First-principles data

formula, symmetry, system, functional, d_NN(Zr–P) at q = 0 [Å], off-center displacement of Zr (charge state 0) [Å]
GaAl3P4, P-43m, "zirconium substitutional on aluminum (Zr_Al), alloy with ordered site occupancies", r2SCAN, 2.53, 0.01